Calculated properties

DD-PBE0 on HSE06 geometries run on wurtzite AlN (P63mc), Sc on Al's site next to Ti on Al's site, charge -1, spin 1, about Cs symmetry finished: combined contribution of all aluminum atoms to the net spin magnetisation = 0.15 electrons, combined contribution of all nitrogen atoms to the net spin magnetisation = 0.23 electrons, combined contribution of all scandium atoms to the net spin magnetisation = 0.20 electrons, combined contribution of all titanium atoms to the net spin magnetisation = 1.42 electrons